First-principles data

rev-vdW-DF2 run on CF2* → CF* + F* on Ru(0001) already carrying 3.9 × 10¹⁴ C adatoms/cm², supercell area of 1.02 nm² (remark: not checked against measurements; the search may have missed a lower arrangement of the layer) finished: ΔE of reaction with adsorbates at infinite separation = -0.61 eV
rev-vdW-DF2//r²SCAN+rVV10 run on clean Mo(110), reaction MoCp2H2 → MoH(C5H5)2* + H* (MoCp2H2 = bis(cyclopentadienyl)dihydridomolybdenum) at a full inhibitor layer of bis(dimethylamino)dimethylsilane (bound by SiMe2(NMe2)2 → SiC6H17N2* + ½ H2; 2.0 per nm²), surface cell area 1.54 nm² (remark: not checked against measurements; other bonds change too; the inhibitors move aside, over an unknown barrier) finished: ΔE, separated reactants → adsorbed products = -1.17 eV
rev-vdW-DF2 run on H loss from cyclo[CCCH2CH2CHCHCH2CH]* to the surface, giving cyclo[CCCH2CH2CCHCH2CH]* + H*, on Rh(211) (remark: not checked against measurements) finished: ΔE of reaction with adsorbates at infinite separation = 0.33 eV
ωB97M-V//r²SCAN+rVV10 run on methyl-terminated amorphous SiO2 with residual OH (2.8 Si-CH3 and 1.4 OH per nm²), a model of SiOCH, reaction MoOF4 → MoOF3* + F* (opening one of the surface's Si-O bonds), surface cell area 1.45 nm² (remark: not checked against measurements; one patch of a glass that a learned potential made; the slab may have a lower form) finished: ΔE, separated reactants → adsorbed products = -0.10 eV